OH-terminated monoclinic HfO₂(-111) (2.3 terminal and 2.3 bridging OH nm⁻²), reaction O-[C3H9Si]* + Hf(NMe2)4 → O-Hf(NMe2)3* + [C3H9Si]NMe2 (Hf(NMe2)4 = tetrakis(dimethylamido)hafnium) at a full inhibitor layer of (dimethylamino)trimethylsilane (bound by SiMe3(NMe2) + H* → SiC3H9* + C2H7N; 3.1 per nm²), supercell area 1.31 nm², p_gas = 10 Pa / transition-state theory on r2SCAN+rVV10 (remark: not checked against measurements; from a constrained structure, not a true saddle; with estimated vibrations) / Arrhenius activation energy at 250 °C, relative to the adsorbed state 3.41 eV / log k (base 10, k in s⁻¹) for the surface reaction from the adsorbed state at 250 °C -26.3 / log10 of the reaction probability per impingement at T = 250 °C -40.1
bare TiN(100), bis(ethylcyclopentadienyl)ruthenium adsorbed on a full inhibitor layer of 2,2,6,6-tetramethyl-3,5-heptanedione (enol) (bound by Hthd → C11H19O2* + ½ H2; 1.7 per nm²), 1.78 nm² cell / optB88-vdW//r2SCAN+rVV10 (remark: not checked against measurements; its electronic state is in doubt) / E_ads of the molecule (negative = bound) -0.90 eV